I-exposed Si(001) with incorporated P at Δμ_I = −0.48 eV | r²SCAN | surface energy 0.831 J/m² | clearing potential -1.11 eV | distance to a phase boundary 0.51 eV
Sr<sub>2</sub>(CN<sub>2</sub>)Cl<sub>2</sub> (C2/m) | r²SCAN | calculated least direct gap 5.10 eV
zinc tin antimonide (ZnSnSb<sub>2</sub>) (I-42d) | HSE06 | calculated band gap 0.58 eV [measured: band gap 0.4 eV (chalcopyrite)]
HgICl (Pmmn) | rev-vdW-DF2 | volume 33.8 Å³ per atom